Calculated properties

[r²SCAN+rVV10] Sn4Ge4SeSTe6 (No. 8): hole effective mass (harmonic mean over directions) = 0.391 m_0, excess enthalpy over a mechanical mixture of Pm Sn2Ge2STe3 and Pm Sn2Ge2SeTe3 = 0.111 meV/atom
[r²SCAN] Ca3PtAl3Sn2, thin (10-10)-oriented layer, ~12 Å thick, indexed on the ordered crystal's axes, outermost Ca replaced by Sr: density of electronic states g(E) within roughly 0.2 eV on either side of the Fermi level = 0.443 states/eV per atom
[GGA-PBEsol] ZrOTe (No. 129), atomically thin sheet, layer count 1: EA = 4.40 eV
[GGA-PBEsol] Mg2RhCoSb2 (No. 15), Fe-on-Rh substitution, 1 in every 4 substituted: density of electronic states g(E) within roughly 0.4 eV on either side of the Fermi level = 0.620 states/eV per atom, electron spin polarization in an energy window around EF = -1.49 %, total spin moment ms of the cell = 4.436 μB, largest on-site spin moment = 1.705 μB
[HSE06] Sr4Mg3, thin (110)-oriented layer, ~9 Å thick, outermost Mg replaced by Al: calculated band gap = 0.00 eV
[SG4] ZrTaC(110) (No. 12), film 6.1 angstroms in thickness: density of electronic states g(E) within roughly 0.2 eV on either side of the Fermi level = 0.961 states/eV per atom
[WC] FeGe2 (iron digermanide) (No. 140): density of electronic states g(E) within roughly 0.4 eV on either side of the Fermi level = 0.554 states/eV per atom, electron spin polarization in an energy window around EF = -30.79 %, largest on-site spin moment = 1.128 μB; vs experiment: ordered moment 1 μB (for Fe, 4.2 K, approximate)
[r²SCAN] TaTi4C5 (No. 87), F-on-C substitution (next to 2 Ta and 4 Ti), 1 in every 15 substituted: cell length a = 6.921 Å, lattice parameter c = 4.376 Å, average distance from the impurity site to the 6 nearest atoms = 2.357 Å, ΔV/V (per-atom volumes) = 1.304 %
[SG4] Co4AgAl5(110) (No. 123), film 8.0 angstroms in thickness: work function = 4.75 eV
[PET-MAD-S 1.6 (machine-learned potential)] Ti4W4C5 (No. 160), Zr-on-Ti substitution (3-fold site), 1 in every 8 substituted: substitutional energy = 0.54 eV
[LDA] InAl2P3 (No. 146), neutral P-site vacancy (site 4 of 4), 48-atom supercell, elemental reference states (remark: doubtful: it includes the strain energy of another functional's geometry): formation enthalpy = 4.05 eV
[GGA-PBEsol] PtCo2Rh3Al6 (No. 65): average nearest-neighbor distance around Rh (CN = 8) = 2.567 Å